Computed values

formula, case, method, remark, quadrupole coupling C_Q of ²H [MHz], field-gradient asymmetry η
low-density non-crystalline InGaZnO4 (mass density 5.24 g/cm³), "H atom (neighbours Ga at 1.58 Å (which has 3 O); nearest O at 2.70 and 2.77 Å; H at 2.23 Å) at an O vacancy holding two H (charge 0; as two H on metals; the missing O was bonded to 2 In and 1 Ga; nearest metals Ga at 1.8 Å, In at 2.3 Å, In at 2.4 Å, Ga at 3.2 Å and Ga at 3.4 Å)", HSE06 on r2SCAN geometries, "such values missed their lab check, which had only other elements; a learned potential made the glass", 0.077, 0.05